DFT results

r2SCAN run on Si-doped Σ9 (221)[11̄0] symmetric tilt grain boundary of fcc Cu, substituting for Cu 2.2 Å from the boundary plane, one solute atom per 0.77 nm² (remark: this method missed its lab check) finished: energy change on moving the solute from a substitutional site in bulk Cu to the segregation site = -0.06 eV